{"compound": "AuCaSnY (1 1 0) surface", "space_group": "F-43m", "system": "5.2 Å film", "method": "r2SCAN+SOC", "computed minimum vertical band gap [eV]": 0.470}
{"compound": "Pt4CuAl3", "space_group": "Fmmm", "system": "(100) surface, 5.9 Å film", "method": "r²SCAN", "surface energy per unit area [J/m^2]": 1.84}